Calculated properties

We ran r²SCAN on LiNiPd2 [P2/m, No. 10] and found that its average volume per atom is 13 Å³/atom.

When VCrBeB2 [P4_2/mnm, No. 136] (non-spin-polarized) is calculated with r²SCAN, the average volume per atom is 9 Å³/atom.

We ran r²SCAN on Cs2ThTeO6 [Fm-3m, No. 225] and found that its average volume per atom is 16 Å³/atom.

When Cs3YBr6 [P2_1/c, No. 14] is calculated with r²SCAN, the average volume per atom is 44 Å³/atom.